formula; space group; case; functional; vacuum work function [eV]
tetragonal SrB4; P4/mbm; (211) face; r2SCAN+rVV10; 3.4
Zr3TlC2; P63/mmc; (10-10) surface; DFT (r2SCAN); 3.5
orthorhombic TaNiB2; Pnma; (100) face, no spin; r2SCAN+rVV10; 4.4
orthorhombic TaNbO4; Cmmm; (010) face; DFT (r2SCAN); 3.9
orthorhombic Ti6NbRh5; Immm; (001) face; DFT (r2SCAN); 4.4
orthorhombic Dy3Cu6Sn5; Immm; (011) face; r2SCAN+rVV10; 4.3
rhombohedral LiCu6Au12; R-3; (11-20) face; DFT (r2SCAN); 4.5
orthorhombic Ti3MnB4; Pmmm; (111) face; DFT (r2SCAN); 4.3